| Compound | Space group | Functional | Effective mass of electrons [m₀] |
|---|---|---|---|
| ThRuH6 | R-3m | r²SCAN | 0.81 |
| Be4H7F | Pmn21 | r²SCAN | 0.81 |
| Ta3I7 | Cmce | r²SCAN+rVV10 | 3.90 |
| K2NaMnCl6 | I4/m | r²SCAN+U+rVV10 | 8.40 |
| Rb2SrCd2S4 | C2/m | r²SCAN+rVV10 | 0.31 |
| MgCdTe2 | Cm | r²SCAN+rVV10 | 0.17 |
| ordered Ba0.2Sr0.8Te | I4/mmm | r²SCAN+rVV10 | 0.40 |
| MnCrGeO6 | P42nm | r²SCAN+U | 21.00 |
| Sr2Fe2O5 | Fmmm | r²SCAN+U | 2.20 |
| MgSe2O7 | P-1 | r²SCAN | 0.72 |
| LaCrTiO6 | P-31c | r²SCAN+U | 3.50 |
| ZnMo2O4 | P1 | r²SCAN+U | 0.49 |
| K2MnZr2S6 | C2/m | r²SCAN+rVV10 | 1.10 |
| Cs2KAlBi2 | Ibam | r²SCAN+rVV10 | 0.14 |
| KTl3(SeO3)2 | C2/m | r²SCAN | 0.78 |
| Na2SrCoO4 | I-4 | r²SCAN+U | 29.00 |
| CdSbAt | P21/m | r²SCAN+rVV10 | 0.16 |
| Ba2CaBi2 | Cmc21 | r²SCAN+rVV10 | 0.39 |
| C11H7ClFN3O | Cc | r²SCAN+rVV10 | 8.50 |
| BaP4O11 | P21/c | r²SCAN | 0.61 |
| RbLaIn2Br6 | R3 | r²SCAN+rVV10 | 35.00 |
| BaPuTiO6 | P-31c | r²SCAN | 15.00 |
| NaHg2UCl6 | Fm-3m | r²SCAN+U | 7.10 |
| Tl2ScInF6 | R-3 | r²SCAN | 0.70 |
| RbH2SeI | Pmma | r²SCAN+rVV10 | 0.41 |
| BiCdSe2Br | C2/m | r²SCAN+rVV10 | 0.31 |
| La2ZrTe5 | Pnma | r²SCAN+rVV10 | 0.87 |
| Sr2Al2O5 | Ima2 | r²SCAN | 0.51 |
| K2ErBiTe4 | P2/m | r²SCAN+rVV10 | 0.28 |
| MnF4 | P21/c | r²SCAN+U+rVV10 | 33.00 |
| Mg2GeO4 (magnesium orthogermanate) | Fddd | r²SCAN | 0.36 |
| Fr3NbTeS3 | R3m | r²SCAN+rVV10 | 1.30 |